Crystal	System	Functional	Remark	Result
P42/mnm SnO2 with [As_Sn] = 1.1×10²¹ cm⁻³ (4.17% of Sn sites)	neutral dopants in a periodic supercell, undoped r2SCAN lattice parameters, without SOC	LAK on r²SCAN geometries	the same calculation in HSE06 missed its lab check	computed change in Eg on adding as many electrons to the undoped host in jellium -0.002 eV; optical gap widening in a charged cell of the undoped host with as many extra electrons and a uniform positive background 1.446 eV; electron optical mass in the jellium-doped pure host at equal carrier density 0.407 m0; Drude plasma frequency of the pristine host with the same electron concentration and a uniform compensating background 1.97 eV
Si3Ge (P-4m2) with Sb on 3.12% of the Ge sites (3.8×10²⁰ cm⁻³)	ordered alloy, periodic array of neutral dopants, at the undoped r2SCAN lattice, no spin-orbit coupling	LAK on r²SCAN geometries	the same calculation in HSE06 missed its lab check	computed change in Eg on adding as many electrons to the undoped host in jellium 0.003 eV
niobium-doped 2H-WS2 (P63/mmc) at a doping level of 5.7×10²⁰ atoms/cm³ (3.12% W-site substitution)	non-SOC calculation, bulk layered phase, ordered array of charge-neutral dopants, undoped lattice constants from r2SCAN+rVV10	LAK on r²SCAN+rVV10 geometries	the same calculation in HSE06 missed its lab check	computed hole-induced band gap change in the pristine host (jellium model, equal carrier density) 0.003 eV; optical mass m_opt with the acceptors replaced by host atoms and jellium at the same hole count 0.744 m0; unscreened plasmon energy of the undoped host at matched hole density in a homogeneous neutralizing background 1.03 eV
β-Ga2O3 (C2/m) containing H_O defects at 9.5×10²⁰ cm⁻³ (1.67% of all O sites)	uncharged dopants in a regular array, each next to 3 gallium atoms (1 in tetrahedral positions), r2SCAN lattice as before doping, mirror-only site symmetry, SOC ignored	TASK on r²SCAN geometries	the same calculation in HSE06 missed its lab check; another form is close in energy, and other methods may prefer it	computed change in Eg on adding as many electrons to the undoped host in jellium -0.034 eV; optical gap widening in a charged cell of the undoped host with as many extra electrons and a uniform positive background 0.953 eV; electron optical mass in the jellium-doped pure host at equal carrier density 0.437 m0; Drude plasma frequency of the pristine host with the same electron concentration and a uniform compensating background 1.73 eV
SiGe (space group F-43m) doped with 7.3×10²⁰ cm⁻³ B occupying 3.12% of the Ge sublattice	non-SOC calculation, ordered alloy host at its undoped r2SCAN lattice constants, periodic neutral impurity array	TASK on r²SCAN geometries	the same calculation in HSE06 missed its lab check	computed hole-induced band gap change in the pristine host (jellium model, equal carrier density) 0.018 eV; optical mass m_opt with the acceptors replaced by host atoms and jellium at the same hole count 0.294 m0; unscreened plasmon energy of the undoped host at matched hole density in a homogeneous neutralizing background 1.85 eV
substitutional Si_(1−x)In_x (Fd-3m, x = 3.12%, [In] = 1.5×10²¹ cm⁻³)	neutral dopants in a periodic supercell, undoped r2SCAN lattice parameters, without SOC	r2SCAN	the same calculation in HSE06 missed its lab check	computed hole-induced band gap change in the pristine host (jellium model, equal carrier density) 0.032 eV; optical mass m_opt with the acceptors replaced by host atoms and jellium at the same hole count 0.396 m0; unscreened plasmon energy of the undoped host at matched hole density in a homogeneous neutralizing background 2.32 eV
P42/mnm SnO2 with [Br_O] = 1.7×10²¹ cm⁻³ (3.12% of O sites)	periodic array of neutral dopants, at the undoped r2SCAN lattice, site symmetry m, no spin-orbit coupling	LAK on r²SCAN geometries	the same calculation in HSE06 missed its lab check; another form is close in energy, and other methods may prefer it	computed change in Eg on adding as many electrons to the undoped host in jellium -0.004 eV; optical gap widening in a charged cell of the undoped host with as many extra electrons and a uniform positive background 1.777 eV; electron optical mass in the jellium-doped pure host at equal carrier density 0.453 m0; Drude plasma frequency of the pristine host with the same electron concentration and a uniform compensating background 2.29 eV
1.5×10²¹ cm⁻³ B-doped Si3Ge (P-4m2 host, Si-site dopant fraction 4.17%)	ordered alloy, periodic array of neutral dopants, site beside 4 Si, at the undoped r2SCAN lattice, site symmetry -42m, no spin-orbit coupling	LAK on r²SCAN geometries	the same calculation in HSE06 missed its lab check; another form is close in energy, and other methods may prefer it	computed hole-induced band gap change in the pristine host (jellium model, equal carrier density) 0.030 eV; optical mass m_opt with the acceptors replaced by host atoms and jellium at the same hole count 0.391 m0; unscreened plasmon energy of the undoped host at matched hole density in a homogeneous neutralizing background 2.31 eV